DFT results

A C atom (bonded to 2 C and N) of intact adsorbed aniline on clean anatase TiO₂(101) (coverage = 0.86/nm2) was studied in r2SCAN on r2SCAN+rVV10 geometries, where its Bader charge of C (ground state) equals 0.33 e, its Bader charge of C (with the core hole, counting its charge) equals -0.86 e and its adsorbate's gain of Bader electrons with the core hole (which overstates the charge transfer) equals 0.12. A C atom (in C11H20O2; bonded to 4 C; C-C 1.52 to 1.54 Å) of reacted 2,2,6,6-tetramethyl-3,5-heptanedione (enol) (inserted into a surface Si-N bond) on a-Si₃N₄ with 4.3 NH₂/nm² and 4.3 NH/nm² (coverage = 0.43/nm2) was studied in r2SCAN on r2SCAN+rVV10 geometries (remark: one small patch, and a learned potential made the glass; the surface is metastable, as it has a lower form; other products may be lower), where its Bader charge of C (ground state) equals 0.12 e, its Bader charge of C (with the core hole, counting its charge) equals -0.99 e and its adsorbate's gain of Bader electrons with the core hole (which overstates the charge transfer) equals 0.11. A C atom (in C4H12N2Ti; bonded to 3 H and N; one of 4 alike) of the adsorbed product of the step Ti(NMe2)3* → Ti(NMe2)2* + NMe2* (earlier: Ti(NMe2)4 dissociates at its bond to NMe2) on uncovered (110) face of tungsten (coverage = 0.88/nm2) was studied in r2SCAN on r2SCAN+rVV10 geometries (remark: the product may have lower forms), where its Bader charge of C (ground state) equals 0.29 e, its Bader charge of C (with the core hole, counting its charge) equals -0.81 e, its adsorbate's gain of Bader electrons with the core hole (which overstates the charge transfer) equals 0.62 and its range of the initial-state C 1s shifts over the like atoms (highest less lowest) equals 0.28 eV. A C atom (in C6H18N3Sn; bonded to 3 H and N; one of 6 alike) of the adsorbed product of the step O-H* + Sn(NMe2)4 → O-Sn(NMe2)3* + HNMe2 on amorphous SiO₂ with 4.1 OH groups/nm² (coverage = 0.69/nm2) was studied in r2SCAN on r2SCAN+rVV10 geometries (remark: one small patch, and a learned potential made the glass; the surface is metastable, as it has a lower form; the product may have lower forms), where its Bader charge of C (ground state) equals 0.37 e, its Bader charge of C (with the core hole, counting its charge) equals -0.76 e, its adsorbate's gain of Bader electrons with the core hole (which overstates the charge transfer) equals 0.07 and its range of the initial-state C 1s shifts over the like atoms (highest less lowest) equals 0.38 eV. A C atom (bonded to 2 H, N and C) of intact adsorbed AlH3(NEtMe2) on hydroxylated (0001) surface of α-Al₂O₃ with a bridging OH density of 15.3 nm⁻² (coverage = 0.73/nm2) was studied in r2SCAN on r2SCAN+rVV10 geometries, where its Bader charge of C (ground state) equals 0.30 e, its Bader charge of C (with the core hole, counting its charge) equals -0.78 e and its adsorbate's gain of Bader electrons with the core hole (which overstates the charge transfer) equals 0.07. Within r2SCAN, the (P(Si) + Sc(Si)) complex in 4H-SiC (4H polytype, charge 0, on the Si site with 4 C at 1.88 to 1.89 Å, atom: C with 1 P at 1.75 Å, 2 Si at 1.86 to 1.87 Å and 1 Sc at 2.14 Å, 1.7 Å from the defect) is found to have a Bader charge of C (ground state) of -2.48 e and a change in the Bader charge of C (from the perfect crystal) of 0.25 e. A C atom (in C16H41HfN4; bonded to 2 H, N and C; C-N 1.48 Å, C-C 1.52 Å; one of 3 alike) of reacted Hf(NEt2)4 (turned into C16H41HfN4 (with H from the slab, on O)) on hydroxylated monoclinic HfO2(-111), with 2.3 terminal OH and 2.3 bridging OH per nm² (coverage 0.57 per nm²) was studied in r2SCAN on r2SCAN+rVV10 geometries (remark: other products may be lower), where its Bader charge of C (ground state) equals 0.32 e, its Bader charge of C (with the core hole, counting its charge) equals -0.79 e, its adsorbate's gain of Bader electrons with the core hole (which overstates the charge transfer) equals 0.10 and its range of the initial-state C 1s shifts over the like atoms (highest less lowest) equals 0.27 eV. A C atom (bonded to 3 H and N; 1.5 Å above the adsorbate-free surface's top heavy atom; one of 2 alike) of intact adsorbed Hf(NEtMe)4 on bare bixbyite In2O3(111) (coverage 0.56 per nm²) was studied in r2SCAN on r2SCAN+rVV10 geometries, where its Bader charge of C (ground state) equals 0.36 e, its Bader charge of C (with the core hole, counting its charge) equals -0.81 e, its adsorbate's gain of Bader electrons with the core hole (which overstates the charge transfer) equals 0.15 and its range of the initial-state C 1s shifts over the like atoms (highest less lowest) equals 0.15 eV. A C atom (bonded to 2 H and 2 C) of intact adsorbed Si(nPr)(OMe)3 on uncovered (0001) face of ruthenium (coverage = 0.63/nm2) was studied in r2SCAN on r2SCAN+rVV10 geometries, where its Bader charge of C (ground state) equals 0.12 e, its Bader charge of C (with the core hole, counting its charge) equals -1.04 e and its adsorbate's gain of Bader electrons with the core hole (which overstates the charge transfer) equals 0.34. A C atom (bonded to 3 H and C; one of 4 alike) of intact adsorbed Zr(NEtMe)4 on bare m-ZrO₂(1̄11) surface (coverage = 0.75/nm2) was studied in r2SCAN on r2SCAN+rVV10 geometries, where its Bader charge of C (ground state) equals 0.01 e, its Bader charge of C (with the core hole, counting its charge) equals -1.09 e, its adsorbate's gain of Bader electrons with the core hole (which overstates the charge transfer) equals 0.12 and its range of the initial-state C 1s shifts over the like atoms (highest less lowest) equals 0.21 eV. A C atom (in C14H17Ru; bonded to H, 2 C and Ru; one of 4 alike) of reacted Ru(EtCp)2 (split into C14H17Ru (on Ta) and H (on Ta)) on bare Ta(110) (coverage 0.81 per nm²) was studied in r2SCAN on r2SCAN+rVV10 geometries (remark: other products may be lower; a charge-transfer final state, so the main line may lie higher), where its Bader charge of C (with the core hole, counting its charge) equals -1.25 e and its adsorbate's gain of Bader electrons with the core hole (which overstates the charge transfer) equals 0.76.